According to r2SCAN + a Boltzmann size-effect model, LiCu2Si [Fm-3m, no. 225] ((110) top surface, current along [1-10], single crystal with fully diffuse surfaces) (remark: not checked against measurements; its bulk resistivity comes from a calculation that missed its lab check) has a square-wire resistivity at 295 K and 5 nm linewidth of 24.3 μΩ cm, a square-wire resistivity at 295 K and 10 nm linewidth of 14.8 μΩ cm and a square-wire resistivity at 295 K and 20 nm linewidth of 9.87 μΩ cm.
According to r2SCAN + a Boltzmann size-effect model, δ-Pd2Al3 [P-3m1, no. 164] ((10-10) top surface, current in that plane and perpendicular to [-12-10], single crystal with fully diffuse surfaces) (remark: not checked against measurements; its bulk resistivity comes from a calculation that missed its lab check) has a square-wire resistivity at 295 K and 5 nm linewidth of 30.4 μΩ cm, a square-wire resistivity at 295 K and 10 nm linewidth of 20.6 μΩ cm and a square-wire resistivity at 295 K and 20 nm linewidth of 14.7 μΩ cm.
According to r2SCAN + a Boltzmann size-effect model, CaPt5 [P6/mmm, no. 191] ((10-11) top surface, current along [-12-10], single crystal with fully diffuse surfaces) (remark: not checked against measurements; its bulk resistivity comes from a calculation that missed its lab check) has a square-wire resistivity at 295 K and 5 nm linewidth of 44.1 μΩ cm, a square-wire resistivity at 295 K and 10 nm linewidth of 32.5 μΩ cm and a square-wire resistivity at 295 K and 20 nm linewidth of 26.4 μΩ cm.
At the RPBE + a Boltzmann size-effect model level, dirhodium phosphide [Fm-3m, no. 225] (averaged over orientations, single crystal with fully diffuse surfaces) (remark: not checked against measurements; its bulk resistivity comes from a calculation that missed its lab check) shows a square-wire resistivity at 295 K and 5 nm linewidth of 23.2 μΩ cm, a square-wire resistivity at 295 K and 10 nm linewidth of 13.8 μΩ cm, a square-wire resistivity at 295 K and 20 nm linewidth of 9.02 μΩ cm and a square-wire resistivity at 295 K and 50 nm linewidth of 6.13 μΩ cm.